First-principles data

La2Pd3Ga9 (C2/c)
functional: r²SCAN
mean Bader charge (La): 1.37 e
mean Bader charge (Pd): -0.87 e
mean Bader charge (Ga): -0.01 e

C₅H₄LiNO₃S (P-1)
functional: r2SCAN+rVV10 shifted to the HSE06 gap
refractive index at 589 nm (at 26° from c): 1.54
refractive index at 589 nm (at 43° from b): 1.83
refractive index at 589 nm (at 29° from a): 1.84